| Formula | Symmetry | System | Method | Remark | Result |
|---|---|---|---|---|---|
| cubic germanium | No. 227 | Sb_Ge at the 90° Shockley partial, Burgers vector 1/6⟨112⟩, line along ⟨110⟩, glide plane (111), core structure: glide set, with the single-period reconstruction, one defect per 16.1 Å of line | r2SCAN | - | dNN(Sb), bulk, q = +1 2.63 Å; Löwdin atomic charge on Sb in the bulk (q = +1) 0.37 e |
| one Hf atom on free-standing monolayer h-BN with a four-atom hole (one N and its three neighbours) whose 6 rim atoms are replaced by O | - | where it lands, in a periodic sheet of 68 atoms | HSE06+rVV10 on r²SCAN+rVV10 geometries | - | ε_HOMO relative to E_vac on the atom's side -2.94 eV; energy of the lowest unoccupied state referenced to the atom-side vacuum level -1.39 eV |
| cubic OsAl | No. 221 | Br bound to the Al vacancy, Br coordination: 8 Os + 6 Al, incl. E_f of the Al vacancy, μ_Br from Br2(g), μ_Al from elemental Al | r2SCAN | not checked against measurements | solution energy without ZPE correction 5.62 eV; solution energy E_sol including zero-point energy 5.63 eV |
| aqueous-phase reaction of HF with Si(OH)3-SiH2SiH3 (Si cluster model) that breaks the Si-Si bond | - | associative pathway, 3 additional explicit waters, etchant concentration 1 mol/L | PBE0-D3(BJ)/SMD//B3LYP-D4 | this method missed its lab check | ΔG‡ at 25 °C (maximum rise in G from the reactants or any prior minimum) 65.6 kJ mol⁻¹; log10 of the Eyring rate constant per bond (s⁻¹) at 25 °C and 1 M etchant 1.3 |
| gas-phase oxidative addition Cu(hfac) + H2O → CuH(hfac)(OH) | - | hfac: hexafluoroacetylacetonate | PW6B95-D3(BJ)//ωB97X-D3(BJ) | the same calculation in ωB97M-V missed its lab check on activation energies; the saddle lies below the product | activation enthalpy at 298 K relative to the separated reactants on the singlet surface 117.6 kJ mol⁻¹ |
| Pt(MeCp)Me3 adsorbed on fluorinated bixbyite Y2O3(111), with 3.1 bridging F per nm² | - | coverage 0.52 per nm², intact | ωB97M-V//r²SCAN+rVV10 | not checked against measurements | Ead (negative values indicate attraction to the surface) -1.22 eV |
| Cl/Si0.5Ge0.5(100)-(2×1) with two Cl per dimer, one on each atom | - | surface Cl atom (bonded to Ge, and to Ga of the adsorbate; 0.1 Å above the adsorbate-free surface's top heavy atom) beside reacted GaEt3 (split into C4H10ClGa (with Cl from the slab, on Cl) and C2H5 (on Ge)), coverage = 0.82/nm2 | r²SCAN on r²SCAN+rVV10 geometries | one random arrangement of the alloy; other products may be lower | Bader charge on Cl in the ground state -0.56 e; Bader atomic charge q(Cl) in the core-hole final state, hole charge counted 0.03 e |
| surface reaction Al(C2H5)3Cl_ads → Al(C2H5)2Cl_ads + C2H5_ads at the Al/Ru-terminated (110) surface of RuAl | - | - | RPBE//rev-vdW-DF2 | a bond is so stretched that an adsorbate may be little more than its pieces | activation energy (Ea) relative to the adsorbed reactant state 0.29 eV |
| cubic rhodium aluminide | No. 221 | vacancy-assisted zinc migration, replacing rhodium, with a rhodium-site vacancy as its partner | r2SCAN | not checked against measurements | solute–vacancy binding energy (positive = attractive) 0.15 eV |
| antiferrodistortive strontium titanate | - | pair made of an oxygen vacancy and interstitial hydrogen, charge +1, on the O site with 2 Ti at 1.96 Å and 4 Sr at 2.67 to 2.85 Å, atom: Ti with 5 O at 1.85 to 1.97 Å and 1 H at 2.04 Å, 2.0 Å from the defect | r2SCAN | the H fills the vacancy | ground-state Bader charge of Ti 2.23 e; Δq_Bader(Ti) relative to the pristine bulk -0.06 e |
| non-crystalline In–Ga–Zn oxide with [In]:[Ga]:[Zn] = 2:1:1 | - | Ga atom (neighbours O at 1.84, 1.92, 1.92 and 2.13 Å; H at 1.70 Å; nearest metal Zn at 3.08 Å; 1.69 Å from the defect) at an O vacancy holding one H (charge 0; as H on metal; the missing O was bonded to 1 In, 1 Ga and 1 Zn; nearest metals Ga at 1.7 Å, Zn at 1.9 Å, In at 2.5 Å, In at 3.7 Å and In at 3.9 Å) | LAK on r²SCAN geometries | a learned potential made the glass; it may ionize in a larger cell; this form is never the stable one in HSE06 | atomic s spin population ρs in the PAW sphere 0.013 electrons; p spin population ρp inside the atom's PAW sphere 0.018 electrons; d component of the site-projected spin magnetisation (PAW sphere) 0.003 electrons |
| trimethylsilylated α-cristobalite SiO2(101) (2.4 OSiMe3/nm², 2.4 OH/nm²) | - | band of the symmetric Si-C stretch of CH3 bonded to Si (one mode per cell) at the reacting site after the step O-H* + SiMe3(NMe2) → O-SiMe3* + HNMe2, cell covering 1.6 square nanometres | r²SCAN+rVV10 | such values missed their lab check in r2SCAN+rVV10; one of several forms of this termination; the product may have lower forms; less sure, as it couples to atoms that were held | vibrational frequency in the harmonic approximation 605 cm-1; harmonic wavenumber with deuterium substituted for hydrogen 550 cm-1 |
| fluorinated rutile SnO2(110), with 4.7 terminal F and 4.7 bridging F per nm² | - | recoil ejection of F from the surface, F recoil perpendicular to and away from the surface, outermost site, 1 F–Sn surface bond, cell area 1.29 nm², 0 K | HSE06 on r²SCAN geometries | not checked against measurements; not converged with the k-mesh | unrelaxed removal energy of neutral F (all atoms fixed) 4.21 eV |
| amorphous gallium zinc oxide with an atomic Ga:Zn ratio of 2:1 | - | Ga atom (bonded to 4 O; 3.15 Å from the defect) at interstitial H (charge -1; as H on metal; nearest metals Ga at 1.5 Å, Ga at 2.5 Å, Ga at 2.8 Å, Ga at 3.0 Å and Ga at 3.1 Å) | LAK on r²SCAN geometries | such values missed their lab check; a learned potential made the glass; usually not the lowest form at this charge | ⁷¹Ga QCC (C_Q) 17.1 MHz |
| structurally amorphous Ni48Al12O40 | - | liquid-quenched, initial magnetic moments all aligned | LDA on PBEsol geometries | its elements have begun to separate, so it may depend on the cell's size; a learned potential made the glass | mean magnitude of the local magnetic moments 0.21 μB; peak magnitude of the atomic magnetic moments 0.99 μB |
| hexagonal niobium diboride | No. 191 | interstitial titanium | r2SCAN | not checked against measurements; the ideal crystal is unstable in this method; it pushes an atom of B off its site | solution energy of Ti relative to bulk Ti 9.31 eV |
| tetragonal niobium arsenide | No. 109 | unsupported (112) film with a thickness of 0.68 nm, made, 6 atomic layers thick, inequivalent surfaces, Nb-terminated top covered by an ordered chlorine overlayer at 3.2 atoms nm⁻² | RPBE on rescaled r²SCAN geometries | not checked against measurements | energy of adsorption per chlorine atom from 1/2 Cl2, negative when bound, neglecting zero-point vibrations -2.83 eV |
| the gas-phase dissociative ionization e⁻ + Mo(allyl)2 → Mo(allyl) + allyl⁺ + 2 e⁻ | - | - | CCSD(T)//ωB97X-D3(BJ) | not checked against measurements; a ground state's spin is unsure | thermochemical threshold at 0 K 11.37 eV |
| hafnon (hafnium silicate) | - | pair made of a phosphorus-on-silicon substitution and a silicon vacancy, C1 geometry, q = -3 | r2SCAN | the structure may be metastable in r2SCAN | average distance between the defect P atom and 4 neighboring O atoms 1.534 Å; net integrated spin magnetization 0 μB |
| anatase TiO2(001) hydroxylated to 4.7 terminal OH groups/nm² | - | C atom (in C6H15O3Ti; bonded to 3 H and C; one of 3 alike) of the adsorbed product of the step O-H* + Ti(OEt)4 → O-Ti(OEt)3* + EtOH, coverage = 0.78/nm2 | r²SCAN ΔSCF on r²SCAN+rVV10 geometries | its lab check passed, but had no case like this; the real surface's full reconstruction is left out; the product may have lower forms | EB(C 1s) (adsorbate-free surface E_vac = 0, calibrated to one experimental line) 290.25 eV |
| Si–N bond-breaking reaction of the SiCN model cluster Si(CH3)(OH)2-NHSiH3 with HF and HCl in water | - | associative reaction path, 1 M etchant as a preformed complex, 3 added explicit waters | ωB97M-V/SMD//B3LYP-D4 | this method missed its lab check; ωB97M-V's Si-N barriers are far below those from measured etch rates | ΔE‡_elec(gas) contribution to ΔG‡ (25 °C) 56.5 kJ mol⁻¹; continuum solvation contribution to ΔG‡ at 25 °C -34.0 kJ mol⁻¹; contribution of the zero-point energy change to the free energy of activation at 25 °C -1.7 kJ mol⁻¹; thermal enthalpy contribution to the Gibbs free energy of activation at 25 °C -2.3 kJ mol⁻¹; entropy term (-TΔS) of the free energy barrier at 25 °C 4.7 kJ mol⁻¹ |
| β-Si3N4(0001) with 6.0 NH2 and 6.0 NH per nm² | - | reaction N-SiH2(NEt2)* + NH2 → N-SiH2(NEtCHMe)* + NH3 (hydrogen abstraction by a radical; following N-H* + SiH2(NEt2)2 → N-SiH2(NEt2)* + HNEt2; the grafted Si is bonded to one NH of the surface), 1.50 nm² cell | RPBE//r²SCAN+rVV10 | not checked against measurements | E(separated products) − E(separated reactants) -0.90 eV; reaction energy ΔE from non-interacting reactants to adsorbed products, desorption not included -0.92 eV; ΔE for desorption of the volatile product 0.03 eV |
| the reaction CHCHCHCHCCH* → CHCHCHCH* + CHC* on Hf/N-terminated HfN(100) | - | - | optB88-vdW//rev-vdW-DF2 | not checked against measurements | ΔE_rxn (species adsorbed separately) 0.53 eV |
| amorphous Ga-Zn oxide (Ga:Zn = 1:1) | - | O atom (bonded to 2 Ga and 1 Zn; 2.84 Å from the defect) at an O vacancy holding one H (charge +1; as H on metal; the missing O was bonded to 1 Ga and 2 Zn; nearest metals Ga at 1.7 Å, Zn at 2.0 Å, Zn at 2.2 Å, Zn at 2.9 Å and Zn at 3.8 Å) | r2SCAN | not checked against measurements; a learned potential made the glass; without the cell's charged background, about 0.2 eV higher per unit of positive charge; with the core hole its sign may differ | O 1s BE shift (initial state only) vs. mean O BE of the defect-free film 0.13 eV; O 1s binding energy shift in the initial-state approximation, relative to the same atom without the defect 0.26 eV |